DFT results

Compound; Case; Method; Remark; Result
Pb-doped 4H-SiC (P6₃mc, 3.0×10²¹ cm⁻³, 6.25% of C sites substituted); neutral dopant in a periodic supercell, hexagonal site with 4 Si neighbors, undoped r2SCAN lattice parameters, 3m site symmetry, without SOC; r2SCAN meta-GGA; "not checked against measurements; the structure may be peculiar to so small a cell; another form is close in energy, and other methods may prefer it; the doped cell is a semimetal"; "computed mean energy of the lowest impurity band in the gap (above the valence band edge) 1.25 eV; computed bottom of the lowest impurity band in the gap (above the valence band edge) 0.87 eV; computed top of the lowest impurity band in the gap (above the valence band edge) 1.62 eV; filling of the lowest impurity band in the gap 100 %; share on Pb of the lowest impurity band in the gap 32 %; share on Pb's neighbors of the lowest impurity band in the gap 22 %"
diamond:In (Fd-3m host, 3.12% In occupancy of the C sites, 5.5×10²¹ dopants per cm³); neutral dopants on a regular lattice, r2SCAN cell of the dopant-free crystal, SOC off; TASK on r2SCAN geometries; "not checked against measurements; its carriers are neither clearly free nor bound; the valence band edge is ill-defined"; "computed mean energy of the lowest impurity band in the gap (above the valence band edge) 0.10 eV; computed bottom of the lowest impurity band in the gap (above the valence band edge) -0.20 eV; computed top of the lowest impurity band in the gap (above the valence band edge) 1.48 eV; filling of the lowest impurity band in the gap 97 %; share on In of the lowest impurity band in the gap 28 %; share on In's neighbors of the lowest impurity band in the gap 38 %"
Tl-doped 4H-SiC (P6₃mc, 3.0×10²¹ cm⁻³, 6.25% of C sites substituted); neutral dopant in a periodic supercell, hexagonal site with 4 Si neighbors, undoped r2SCAN lattice parameters, 3m site symmetry, without SOC; HSE06 on r2SCAN geometries; "not checked against measurements; the structure may be peculiar to so small a cell; another form is close in energy, and other methods may prefer it"; "computed mean energy of the lowest impurity band in the gap (above the valence band edge) 0.44 eV; computed bottom of the lowest impurity band in the gap (above the valence band edge) -0.02 eV; computed top of the lowest impurity band in the gap (above the valence band edge) 0.63 eV; filling of the lowest impurity band in the gap 100 %; share on Tl of the lowest impurity band in the gap 15 %; share on Tl's neighbors of the lowest impurity band in the gap 31 %"
MgZnO2 (Pmc21) with Ge replacing 12.5% of the Mg atoms, i.e. 2.6×10²¹ Ge atoms per cm³; periodically doped ordered alloy, neutral impurities, r2SCAN cell parameters from before doping, excluding SOC; TASK on r2SCAN geometries; "not checked against measurements; the host is distorted throughout the cell; the valence band edge is ill-defined"; "computed mean energy of the lowest impurity band in the gap (above the valence band edge) 0.13 eV; computed bottom of the lowest impurity band in the gap (above the valence band edge) 0.00 eV; computed top of the lowest impurity band in the gap (above the valence band edge) 0.29 eV; filling of the lowest impurity band in the gap 100 %; share on Ge of the lowest impurity band in the gap 0.0 %; share on Ge's neighbors of the lowest impurity band in the gap 23 %"